HSE06 gives Pt$_{Si}$ in 3C-SiC (3C polytype, charge 0, spin 1, about Cs symmetry, nucleus: Si with 4 C at 1.84 to 1.88 Å, 3.13 Å from the atom with the most spin) (remark: the ground state is unsure; the isotropic part lacks core polarization) a ²⁹Si principal hyperfine coupling constant (smallest in magnitude) of 3.52 MHz, a median-magnitude eigenvalue of A(²⁹Si) of 3.93 MHz and a ²⁹Si principal hyperfine coupling constant of largest magnitude of 4.50 MHz.

HSE06 gives the (S$_{Si}$–Se$_{Si}$) defect complex in Si-I (charge +1, spin 1/2, about C3v symmetry, nucleus: Si with 4 Si at 2.35 to 2.36 Å, 4.62 Å from the atom with the most spin, mean of 3 alike) (remark: probably depends on the cell's size; sensitive to the k-mesh; the isotropic part lacks core polarization) a ²⁹Si principal hyperfine coupling constant (smallest in magnitude) of -12.8 MHz, a median-magnitude eigenvalue of A(²⁹Si) of -13.0 MHz and a ²⁹Si principal hyperfine coupling constant of largest magnitude of -14.1 MHz.